## NaMnSb in P4/nmm
LDA results
remark: not the ground state
calculated VBM–CBM gap: 0.0 eV

## ordered Cd0.5Zn0.5S in P3m1
PBEsol results
calculated VBM–CBM gap: 1.3 eV

## SrMg2Bi2 in P-3m1
TPSS results
calculated VBM–CBM gap: 0.7 eV

## wurtzite InN in P63mc
HSE06 results
calculated VBM–CBM gap: 0.7 eV
lab value: band gap 0.7 eV (approximate)